DFT results

Compound & System & Functional & Remark & Principal ⁶⁹Ga hyperfine value (smallest in size) [MHz] & Principal ⁶⁹Ga hyperfine value (middle in size) [MHz] & Principal ⁶⁹Ga hyperfine value (largest in size) [MHz] \\
\hline
gallium nitride GaN & Mn-F pair (MnGa–FN), charge -1, spin 5/2, about C1 symmetry, nucleus: Ga with 3 N at 1.96 to 2.03 Å and 1 F at 2.13 Å, 3.17 Å from the atom with the most spin & HSE06 & the isotropic part lacks core polarization & 26.7 & 27.6 & 30.9 \\
gallium arsenide GaAs & vacancy-Zn pair (VAs–ZnGa), charge -1, spin 1/2, about Cs symmetry, nucleus: Ga with 4 As at 2.45 to 2.46 Å, 4.14 Å from the atom with the most spin, mean of 2 alike & HSE06 & this charge is never the stable one; the isotropic part lacks core polarization & 139 & 141 & 159 \\